DFT (r2SCAN) run on Sc2TiRu2 (space group Cmmm) finished: formation enthalpy = -0.6 eV per atom
DFT (r2SCAN) run on Pd8In2Al (space group Immm) finished: formation enthalpy = -0.5 eV per atom
r2SCAN+rVV10 run on Sr8AsP3I4 (space group R-3m) finished: formation enthalpy = -1.7 eV per atom
r2SCAN+rVV10 run on HeAs2O3 (space group Fd-3m) finished: formation enthalpy = -1.1 eV per atom
DFT (r2SCAN) run on LiSi2As3 (space group Cc) finished: formation enthalpy = -0.3 eV per atom
DFT (r2SCAN) run on MnNi5 (space group P4/mmm) finished: formation enthalpy = -0.1 eV per atom
DFT (r2SCAN) run on LaCu4As3 (space group P4/mmm) finished: formation enthalpy = -0.5 eV per atom
DFT (r2SCAN) run on Ba4PbSbO8 (space group Cmmm) finished: formation enthalpy = -2.4 eV per atom
DFT (r2SCAN) run on YNi4In8 (space group I4/mmm) finished: formation enthalpy = -0.2 eV per atom
r2SCAN+U run on MgTi3V5O16 (space group P1) finished: formation enthalpy = -2.8 eV per atom
DFT (r2SCAN) run on ScRu6As4 (space group P-6m2) finished: formation enthalpy = -0.4 eV per atom
r2SCAN+rVV10 run on ordered K1.5Na0.5NpSe3 (space group C2/m) finished: formation enthalpy = -1.6 eV per atom
r2SCAN+rVV10 run on CsAcHfS4 (space group P21/m) finished: formation enthalpy = -2.0 eV per atom
DFT (r2SCAN) run on Ti4NiZn3 (space group P4/mmm) finished: formation enthalpy = -0.3 eV per atom
DFT (r2SCAN) run on Mn6RuPt (space group P4/mmm) finished: formation enthalpy = -0.3 eV per atom
r2SCAN+rVV10 run on C10H10O2 (space group P-1) finished: formation enthalpy = -0.2 eV per atom
r2SCAN+rVV10 run on (SCl3)(ICl4) (space group P21/c) finished: formation enthalpy = -0.4 eV per atom
DFT (r2SCAN) run on Ni15GaSi4 (space group P4/mmm) finished: formation enthalpy = -0.4 eV per atom
r2SCAN+rVV10 run on ordered Na0.5Li0.5PuBr4 (space group P2/m) finished: formation enthalpy = -1.8 eV per atom
DFT (r2SCAN) run on BaMnPtO6 (space group P312) finished: formation enthalpy = -1.6 eV per atom
DFT (r2SCAN) run on K3CaZn2F9 (space group P-3m1) finished: formation enthalpy = -3.1 eV per atom
r2SCAN+rVV10 run on CsErHgS3 (space group Cmcm) finished: formation enthalpy = -1.5 eV per atom
r2SCAN+rVV10 run on C16H15N3OS (space group P-1) finished: formation enthalpy = 0.0 eV per atom
DFT (r2SCAN) run on Zr2Ru12P7 (space group P-6) finished: formation enthalpy = -0.8 eV per atom